DFT results

formula & symmetry & functional & arithmetic mean of the Voigt and Reuss shear moduli [GPa] & Hill Young's modulus EH [GPa] & single-crystal elastic constant C11 [GPa] & single-crystal elastic constant C12 [GPa] & single-crystal elastic constant C13 [GPa] & single-crystal elastic constant C33 [GPa] \\
\hline
LaNiSiN & P4/nmm & SevenNet-l3i5 (machine-learned potential) & 41.57 & 113.3 & 171.4 & 96.35 & 119.2 & 264.5 \\
LiBaAlSb2 & I-4m2 & GGA-PBEsol & 21.68 & 55.24 & 85.86 & 13.88 & 25.78 & 65.14 \\